Simulation summary

We ran r²SCAN+U on tetragonal CeMnO4 (I-4m2, No. 119) and found that its minimum Mn–O interatomic distance is 1.86 Å and its minimum Ce–O interatomic distance is 2.15 Å.

When triclinic C15H10N2O (P-1, No. 2) is calculated with r²SCAN+rVV10, the minimum C–H interatomic distance is 1.08 Å, the minimum C–N interatomic distance is 1.16 Å, the minimum C–O interatomic distance is 1.34 Å and the minimum C–C interatomic distance is 1.38 Å.

When hexagonal BaLaS2 (P63/mmc, No. 194) is calculated with r²SCAN+rVV10, the minimum La–S interatomic distance is 2.95 Å and the minimum Ba–S interatomic distance is 3.16 Å.

We ran r²SCAN on Fe2Rh (P-3m1) and found that its minimum Fe–Rh interatomic distance is 2.52 Å and its minimum Fe–Fe interatomic distance is 2.54 Å.

When orthorhombic CrMnB4 (Immm, No. 71) is calculated with r²SCAN, the minimum B–B interatomic distance is 1.74 Å, the minimum Cr–B interatomic distance is 2.29 Å and the minimum Mn–B interatomic distance is 2.30 Å.

When orthorhombic BaZnGeSe4 (Ama2, No. 40) is calculated with r²SCAN+rVV10, the minimum Ge–Se interatomic distance is 2.35 Å, the minimum Zn–Se interatomic distance is 2.45 Å and the minimum Ba–Se interatomic distance is 3.35 Å.

We ran r²SCAN on hexagonal V5Ge3C (P63/mcm, No. 193) and found that its minimum V–C interatomic distance is 2.06 Å and its minimum V–Ge interatomic distance is 2.53 Å.

We ran r²SCAN on MgCu2-type GdRu2 and found that its minimum Ru–Ru interatomic distance is 2.68 Å and its minimum Gd–Ru interatomic distance is 3.14 Å.

We ran r²SCAN on tetragonal HfMnAl2 (P4/mmm, No. 123) and found that its minimum Hf–Al interatomic distance is 2.86 Å and its minimum Mn–Al interatomic distance is 2.86 Å.

We ran r²SCAN on rhombohedral Na3LiPu3S8 (R-3m, No. 166) and found that its minimum Pu–S interatomic distance is 2.67 Å, its minimum Li–S interatomic distance is 2.75 Å and its minimum Na–S interatomic distance is 2.88 Å.

When Ag3Au12Zn (P4/mmm) is calculated with r²SCAN, the minimum Au–Au interatomic distance is 2.85 Å, the minimum Au–Zn interatomic distance is 2.85 Å and the minimum Ag–Au interatomic distance is 2.90 Å.

We ran r²SCAN on NbV2As3 (Pmc21) and found that its minimum V–As interatomic distance is 2.42 Å and its minimum Nb–As interatomic distance is 2.63 Å.

We ran r²SCAN+rVV10 on GeSeBr (C2/m) and found that its minimum Ge–Br interatomic distance is 2.31 Å and its minimum Ge–Se interatomic distance is 2.37 Å.

When LaZn2Si2 (I4/mmm) is calculated with r²SCAN, the minimum Si–Si interatomic distance is 2.43 Å, the minimum Zn–Si interatomic distance is 2.54 Å and the minimum La–Si interatomic distance is 3.21 Å.

We ran r²SCAN on orthorhombic Sr2NiSi3 (Pmm2, No. 25) and found that its minimum Ni–Si interatomic distance is 2.26 Å, its minimum Si–Si interatomic distance is 2.40 Å and its minimum Sr–Si interatomic distance is 3.27 Å.

When orthorhombic Sr3Ca3Ga4 (Amm2, No. 38) is calculated with r²SCAN, the minimum Ga–Ga interatomic distance is 2.49 Å, the minimum Ca–Ga interatomic distance is 3.18 Å and the minimum Sr–Ga interatomic distance is 3.36 Å.

When L10 PtZn is calculated with r²SCAN, the minimum Pt–Zn interatomic distance is 2.64 Å.

When tetragonal PbZnBr4 (I41/amd, No. 141) is calculated with r²SCAN+rVV10, the minimum Zn–Br interatomic distance is 2.39 Å and the minimum Pb–Br interatomic distance is 3.07 Å.

We ran r²SCAN+rVV10 on orthorhombic SrSnO2 (Pmmn, No. 59) and found that its minimum Sn–O interatomic distance is 1.97 Å and its minimum Sr–O interatomic distance is 2.50 Å.

We ran r²SCAN on BaMg7Ag5 (Imm2) and found that its minimum Ag–Ag interatomic distance is 2.81 Å, its minimum Mg–Ag interatomic distance is 2.84 Å, its minimum Mg–Mg interatomic distance is 2.98 Å and its minimum Ba–Mg interatomic distance is 3.37 Å.

We ran r²SCAN on triclinic PdAu3Zn8 (P1, No. 1) and found that its minimum Pd–Zn interatomic distance is 2.52 Å, its minimum Au–Zn interatomic distance is 2.55 Å and its minimum Zn–Zn interatomic distance is 2.57 Å.

When Sm9Sb5O5 (P4/n) is calculated with r²SCAN, the minimum Sm–O interatomic distance is 2.24 Å and the minimum Sm–Sb interatomic distance is 3.16 Å.

When orthorhombic CaFe2Ga (Pmma, No. 51) is calculated with r²SCAN, the minimum Fe–Fe interatomic distance is 2.44 Å, the minimum Fe–Ga interatomic distance is 2.51 Å and the minimum Ca–Fe interatomic distance is 2.97 Å.

We ran r²SCAN on trigonal MgPd3Ga2 (P-3m1, No. 164) and found that its minimum Pd–Ga interatomic distance is 2.58 Å and its minimum Mg–Pd interatomic distance is 2.68 Å.